DFT results

N_i in β-silicon nitride (P6_3/m) (spin state with total moment 1 μB for defect charge -2 and 0 μB for defect charge -3, metastable form of the defect at charge -3) was studied in r2SCAN meta-GGA (remark: one charge is never the lowest (negative U); the carrier changes its orbital on the way; one vibration describes it poorly; such barriers missed their lab check, and real ones can be far lower), where its classical barrier to electron trapping by the defect in charge state -2, from configuration-coordinate curves equals 0.06 eV, its Marcus electron-capture barrier, q = -2 equals 0.05 eV and its hole capture barrier from Marcus theory (initial charge state -3) equals 0.11 eV.

Within DD-r²SCAN, V_N in wurtzite gallium(III) nitride (P6_3mc) (spin magnetic moments of 0 and 1 μB in charge states +3 and +2, respectively) (remark: one charge is never the lowest (negative U); from an extrapolated curve; such barriers missed their lab check, and real ones can be far lower) is found to have a classical barrier to electron trapping by the defect in charge state +3, from configuration-coordinate curves of 1.20 eV.

Se_O in monoclinic IGZO (P2/m) (with an ordered cation distribution, O site with local environment 2 Ga + 2 Zn, mean neighbour distance 2.03 Å, net spin moment 1 μB when the charge is +3 and 0 μB when it is +2, in a metastable geometry when it is +3) was studied in DD-r²SCAN (remark: one charge is never the lowest (negative U); the carrier changes its orbital on the way; from an extrapolated curve; such barriers missed their lab check, and real ones can be far lower), where its classical barrier to electron trapping by the defect in charge state +3, from configuration-coordinate curves equals 0.89 eV.

Within r2SCAN meta-GGA, vanadium replacing Si in α-quartz silicon dioxide (spin magnetic moments of 1 and 2 μB in charge states 0 and -1, respectively) (remark: such barriers missed their lab check, and real ones can be far lower) is found to have a classical barrier to electron trapping by the defect in charge state 0, from configuration-coordinate curves of 0.23 eV, a Marcus electron-capture barrier, q = 0 of 0.22 eV and a hole capture barrier from Marcus theory (initial charge state -1) of 2.05 eV.

Within HISS, a B_Ge-V_Si pair in zinc-blende SiGe (F-43m) (alloy with ordered site occupancy, spin-only moment 2 μ_B at charge state -1, 1 μ_B at charge state -2) (remark: the spin is unsure; the pair isn't bound at some charges; from an extrapolated curve; such barriers missed their lab check, and real ones can be far lower) is found to have a classical barrier to electron trapping by the defect in charge state -1, from configuration-coordinate curves of 0.00 eV.

A Sn_Si-V_Si pair in diamond cubic silicon (spin magnetic moments of 1 and 0 μB in charge states -1 and -2, respectively) was studied in DD-r²SCAN (remark: it has rearranged away from the named sites; such barriers missed their lab check, and real ones can be far lower), where its classical barrier to electron trapping by the defect in charge state -1, from configuration-coordinate curves equals 0.10 eV and its Marcus electron-capture barrier, q = -1 equals 0.11 eV.

A vacancy of Ge next to interstitial F in diamond-cubic Ge (Fd-3m) (net spin 1 μB at charge 0 and 2 μB at charge -1) was studied in HISS (remark: the spin is unsure; such barriers missed their lab check, and real ones can be far lower), where its classical barrier to electron trapping by the defect in charge state 0, from configuration-coordinate curves equals 0.49 eV, its Marcus electron-capture barrier, q = 0 equals 0.46 eV and its hole capture barrier from Marcus theory (initial charge state -1) equals 0.19 eV.

Within r2SCAN meta-GGA, Cu_Si in 4H-silicon carbide (P6_3mc) (hexagonal Si site, spin moment 3 μB in charge state 0 and 2 μB in charge state -1) (remark: from an extrapolated curve; such barriers missed their lab check, and real ones can be far lower) is found to have a classical barrier to electron trapping by the defect in charge state 0, from configuration-coordinate curves of 1.81 eV.

Within r2SCAN meta-GGA, Li_i in monoclinic hafnia (P2_1/c) (spin magnetic moments of 1 and 0 μB in charge states 0 and -1, respectively) (remark: one charge is never the lowest (negative U); one charge would lose its carrier to a band; such barriers missed their lab check, and real ones can be far lower) is found to have a classical barrier to electron trapping by the defect in charge state 0, from configuration-coordinate curves of 0.16 eV.

Within DD-r²SCAN, Co on Hf's site in HfZrO4 (Pc) (net spin 4 μB at charge -1 and 3 μB at charge -2) (remark: a real capture probably passes through an excited state; from an extrapolated curve; such barriers missed their lab check, and real ones can be far lower) is found to have a classical barrier to electron trapping by the defect in charge state -1, from configuration-coordinate curves of 1.82 eV.

Within r2SCAN meta-GGA, N_O in zincite (zinc(II) oxide) (spin magnetic moments of 2 and 1 μB in charge states +1 and 0, respectively) (remark: one charge is never the lowest (negative U); one charge would lose its carrier to a band; such barriers missed their lab check, and real ones can be far lower) is found to have a classical barrier to hole trapping by the defect in charge state 0, from configuration-coordinate curves of 0.13 eV.

N_i in monoclinic gallium(III) oxide (spin state with total moment 2 μB for defect charge +1 and 1 μB for defect charge 0, metastable form of the defect at charge +1) was studied in DD-r²SCAN (remark: the host also self-traps holes; such barriers missed their lab check, and real ones can be far lower), where its classical barrier to hole trapping by the defect in charge state 0, from configuration-coordinate curves equals 0.47 eV and its hole capture barrier from Marcus theory (initial charge state 0) equals 0.29 eV.

W_Zr in monoclinic zirconium dioxide (P2_1/c) (spin magnetic moments of 1 and 2 μB in charge states +1 and 0, respectively) was studied in r2SCAN meta-GGA (remark: the host also self-traps holes; from an extrapolated curve; such barriers missed their lab check, and real ones can be far lower), where its classical barrier to hole trapping by the defect in charge state 0, from configuration-coordinate curves equals 1.43 eV.

Within HISS, a Si_Ga-V_As pair in zinc-blende gallium(III) arsenide (F-43m) (spin magnetic moments of 1 and 0 μB in charge states +1 and 0, respectively) (remark: one charge is never the lowest (negative U); from an extrapolated curve; such barriers missed their lab check, and real ones can be far lower) is found to have a classical barrier to electron trapping by the defect in charge state +1, from configuration-coordinate curves of 0.39 eV and a classical barrier to hole trapping by the defect in charge state 0, from configuration-coordinate curves of 0.04 eV.

Within HISS, Zn_La in hexagonal lanthana (spin magnetic moments of 2 and 1 μB in charge states +1 and 0, respectively) (remark: the same atoms are lower as another defect; from an extrapolated curve; such barriers missed their lab check, and real ones can be far lower) is found to have a classical barrier to electron trapping by the defect in charge state +1, from configuration-coordinate curves of 2.42 eV.

Within HISS, V_In in bixbyite indium(III) oxide (Ia-3) (In site surrounded by 6 O atoms averaging 2.18 Å away, m_tot(q = -2) = 1 μB, m_tot(q = -3) = 0 μB, q = -2 not in its ground-state configuration) (remark: one charge is never the lowest (negative U); the host also self-traps holes; from an extrapolated curve; such barriers missed their lab check, and real ones can be far lower) is found to have a classical barrier to hole trapping by the defect in charge state -3, from configuration-coordinate curves of 0.26 eV.